Calculated properties

r2SCAN+rVV10 predicts that a statistically disordered mixed crystal of Bi$_{2}$Te$_{0.333}$Se$_{2.667}$ [R$\bar{3}$m, No. 166] has a formation energy per atom of -0.4 eV atom⁻¹.
r²SCAN gives a statistically disordered mixed crystal of La$_{0.75}$Y$_{0.25}$VO$_{4}$ [I4$_{1}$/amd, No. 141] a formation energy per atom of -3.3 eV atom⁻¹.
r2SCAN+U+rVV10 gives Ni$_{2}$CoCl$_{6}$ [C2/m, No. 12] a formation energy per atom of -1.0 eV atom⁻¹.
r2SCAN+rVV10 predicts that a statistically disordered mixed crystal of GaSbAs (As fraction 0.378) [F$\bar{4}$3m, No. 216] has a formation energy per atom of -0.3 eV atom⁻¹.
r²SCAN gives α-Al$_{2}$O$_{3}$ [R$\bar{3}$c, No. 167] a formation energy per atom of -3.3 eV atom⁻¹. Measurements on it find a formation enthalpy of -1669.8 kJ/mol (α, 298 K).
r²SCAN gives a statistically disordered mixed crystal of Sc$_{0.75}$In$_{0.25}$NbO$_{4}$ [P2/c, No. 13] a formation energy per atom of -3.1 eV atom⁻¹.
r2SCAN+rVV10 gives ordered CdTe$_{0.75}$Se$_{0.25}$ [P$\bar{4}$3m, No. 215] a formation energy per atom of -0.6 eV atom⁻¹.
r²SCAN gives a statistically disordered mixed crystal of LaAuGeSn (Sn fraction 0.5) [P6$_{3}$mc, No. 186] a formation energy per atom of -1.0 eV atom⁻¹.